Simulation summary

| formula | symmetry | method | remark | B/G ratio | longitudinal sound velocity [km/s] | shear wave velocity [km/s] | Debye-averaged speed of sound [km/s] | Debye temperature T$_D$ [K] | minimum lattice thermal conductivity [W/m-K] | lab value |
|---|---|---|---|---|---|---|---|---|---|---|
| rutile TiO$_2$ | - | r²SCAN | - | 1.96 | 9.63 | 5.31 | 5.91 | 806 | 2.4 | longitudinal speed of sound = 9.21 km/s (rutile, isotropic polycrystalline average), transverse speed of sound = 5.15 km/s (rutile, polycrystal), Debye temperature = 726 K (rutile, derived from elastic constants) |
| YB | P4/mmm | r²SCAN | metallic, and in good metals electrons carry most of the heat | 1.30 | 5.72 | 3.53 | 3.89 | 438 | 1.0 | - |
| Cs2KV3F12 | P-1 | r2SCAN+U | - | 1.75 | 3.89 | 2.21 | 2.46 | 286 | 0.70 | - |
| Ti2WPt | P4/mmm | r²SCAN | metallic, and in good metals electrons carry most of the heat | 3.20 | 4.83 | 2.27 | 2.55 | 304 | 0.83 | - |
| Co(SO$_4$)$_2$ | P1 | r2SCAN+U | - | 1.89 | 4.39 | 2.45 | 2.72 | 341 | 0.91 | - |
| Ta-Pt-Zn compound TaPt$_6$Zn | P4/mmm | r²SCAN | metallic, and in good metals electrons carry most of the heat | 2.61 | 4.45 | 2.24 | 2.51 | 302 | 0.81 | - |
| Sr-Ca-Cu compound SrCaCu | Cmcm | r²SCAN | metallic, and in good metals electrons carry most of the heat | 1.88 | 3.48 | 1.94 | 2.16 | 199 | 0.39 | - |
| C$_5$H$_{16}$CdCl$_2$O$_9$P$_2$ | P$\bar{1}$ | r2SCAN+rVV10 | - | 1.96 | 3.39 | 1.87 | 2.08 | 286 | 0.84 | - |